Calculated properties

1. TlNa3 (I4/mmm, No. 139): r2SCAN meta-GGA mass per unit volume 3.87 g/cc, formation energy with respect to competing phases 9 meV atom⁻¹, cohesive energy 1.43 eV atom⁻¹, Fermi-level density of states 0.54 per eV per atom
2. gallium monochloride (Cmcm, No. 63): r2SCAN+rVV10 mass per unit volume 3.69 g/cc, formation energy with respect to competing phases 157 meV atom⁻¹, cohesive energy 2.96 eV atom⁻¹
3. PdFeAs4 (Fdd2, No. 43): r2SCAN+rVV10 mass per unit volume 7.69 g/cc, cohesive energy 3.85 eV atom⁻¹
4. L12 SnPd3: r2SCAN meta-GGA mass per unit volume 11.35 g/cc, formation energy with respect to competing phases -41 meV atom⁻¹, cohesive energy 4.39 eV atom⁻¹, Fermi-level density of states 0.21 per eV per atom
5. Hg4Sb4O5Br6 (P2_1/c, No. 14): r2SCAN meta-GGA mass per unit volume 5.60 g/cc, formation energy with respect to competing phases 27 meV atom⁻¹, cohesive energy 2.73 eV atom⁻¹
6. Ti2Si2N5 (P-3m1, No. 164): r2SCAN+rVV10 mass per unit volume 3.90 g/cc, cohesive energy 6.36 eV atom⁻¹, Fermi-level density of states 0.139 per eV per atom
7. AuCu3-type Pd3Y: r2SCAN meta-GGA mass per unit volume 9.87 g/cc, formation energy with respect to competing phases -109 meV atom⁻¹, cohesive energy 4.99 eV atom⁻¹, Fermi-level density of states 0.31 per eV per atom
8. MoTi2H2 (I4/mmm, No. 139): r2SCAN meta-GGA mass per unit volume 6.09 g/cc, formation energy with respect to competing phases 65 meV atom⁻¹, cohesive energy 4.24 eV atom⁻¹, Fermi-level density of states 0.63 per eV per atom